First-principles data

r2SCAN+rVV10 gives a film of Ag (111) [Fm3̄m] on Lu (0001) [P6₃/mmc] an ideal work of separation of 2.74 J/m2, a minimum interfacial distance of 2.74 Å and a Φ(Ag) − Φ(Lu) of 0.900 eV.

r2SCAN+rVV10 gives a film of YPt₂ (110) [Fd3̄m] on K₃Sb (0001) [P6₃/mmc], coincidence cell 2 (remark: this method failed a lab check: work of separation) an ideal work of separation of 1.11 J/m2.

r2SCAN+rVV10 gives a film of HfRu (100) [Pm3̄m] on LiH (100) [Fm3̄m] (remark: this method failed a lab check: work of separation) an ideal work of separation of 2.06 J/m2.

r2SCAN+rVV10 predicts that P-6m2 MoP(10-11) on R-3c Al2O3(0001) (remark: this method failed a lab check: work of separation) has an ideal work of separation of 1.42 J/m2.

r2SCAN+rVV10 gives a film of PbF₂ (110) [Fm3̄m] on ScF₃ (110) [Pm3̄m] an ideal work of separation of 1.23 J/m2, a minimum interfacial distance of 2.02 Å and an interface dipole barrier of -3.33 eV.

r2SCAN+rVV10 predicts that a film of TiN (100) [Fm3̄m] on Li₃Sb (100) [Fm3̄m] (remark: this method failed a lab check: work of separation) has an ideal work of separation of 0.968 J/m2.

r2SCAN+rVV10 gives a film of La₂O₃ (0001) [P3̄m1] on Sr₂PdO₃ (001) [Immm] an ideal work of separation of 1.20 J/m2, a minimum interfacial distance of 2.45 Å and an interface dipole barrier of 1.73 eV.

r2SCAN+rVV10 predicts that a film of ZrO₂ (001) [P4₂/nmc] on CsPbBr₃ (010) [Pnma] has an ideal work of separation of 0.484 J/m2, a minimum interfacial distance of 2.40 Å and an interface dipole barrier of 0.167 eV.

r2SCAN+rVV10 gives a film of Al₂O₃ (0001) [R3̄c] on SnSe (100) [Pnma] an ideal work of separation of 0.733 J/m2, a minimum interfacial distance of 2.50 Å and an interface dipole barrier of 0.317 eV.

r2SCAN+rVV10 predicts that a film of ZnCl₂ (110) [Pna2₁] on PbBr₂ (101) [Pnma] has an ideal work of separation of 0.348 J/m2, a minimum interfacial distance of 2.39 Å and an interface dipole barrier of 0.820 eV.

r2SCAN+rVV10 predicts that a film of NbAu₂ (112̄0) [P6/mmm] on Mg₃NF₃ (100) [Pm3̄m] (remark: this method failed a lab check: work of separation) has an ideal work of separation of 1.50 J/m2.

r2SCAN+rVV10 predicts that a film of GaAs (110) [F4̄3m] on AgBr (110) [Fm3̄m], coincidence cell 2 has an ideal work of separation of 1.03 J/m2, a minimum interfacial distance of 2.48 Å and an interface dipole barrier of -0.690 eV.